Formula & Space group & System & Method & Remark & Result \\
\hline
tetragonal Al3V & I4/mmm & N-vacancy pair (N_i–Va_Al), vacancy on the 4d Al site of the D0₂₂ structure & RPBE & not checked against measurements & relative formation energy of N (most stable site = 0) under extreme Al-rich conditions, at which a native defect forms at no energy cost 1.80 eV; relative formation energy of N (most stable site = 0) under extreme V-rich conditions, at which a native defect forms at no energy cost 0.39 eV; E_f − E_f,min for N sites at mid-range chemical potentials 0.74 eV \\
HfSi2 & Cmcm & interstitial N next to a vacancy of Hf & DFT-PBEsol & not checked against measurements & relative formation energy of N (most stable site = 0) under extreme Hf-rich conditions, at which a native defect forms at no energy cost 1.98 eV; relative formation energy of N (most stable site = 0) under extreme Si-rich conditions, at which a native defect forms at no energy cost 0.00 eV; E_f − E_f,min for N sites at mid-range chemical potentials 0.14 eV \\
Al2Ti & Cmmm & interstitial N next to a vacancy of Al, vacancy on the 2b Al site, with the a axis shorter than b & RPBE & not checked against measurements & relative formation energy of N (most stable site = 0) under extreme Al-rich conditions, at which a native defect forms at no energy cost 1.37 eV; relative formation energy of N (most stable site = 0) under extreme Ti-rich conditions, at which a native defect forms at no energy cost 0.67 eV; E_f − E_f,min for N sites at mid-range chemical potentials 1.02 eV \\